With LDA on r2SCAN+rVV10 geometries, we obtain for a Pca2_1 HfO₂ (001) slab in vacuum (6 cation layers) (polar axis c, with 2 × (O added as a peroxide) on each face per 26 Å² cell, faces named by its polarization as cut) (remark: not checked against measurements) a parent-crystal ΔE vs. bulk monoclinic (P21/c) of 48.6 meV per cation.

Calculations on a slab model of the tetragonal ZrO₂ (100) surface (P42/nmc, free-standing, 8 cation layers) (indexed with a = 3.6 Å, b = 3.6 Å, c = 5.2 Å, coverage of 1 H₂O per 37 Å² on each surface) with r2SCAN+rVV10 (remark: not checked against measurements) yield a parent-crystal ΔE vs. bulk monoclinic (P21/c) of 60.9 meV per cation.

Calculations on a Pca2_1 Hf₀.₅Zr₀.₅O₂ (001) slab in vacuum (6 cation layers) (H₂O coverage of 4 per 26 Å² on each side, polar axis along [001], Hf and Zr on alternating planes, faces identified by the as-cut polarization) with PBEsol on r2SCAN+rVV10 geometries (remark: not checked against measurements) yield a parent-crystal ΔE vs. bulk monoclinic (P21/c) of 55.8 meV per cation.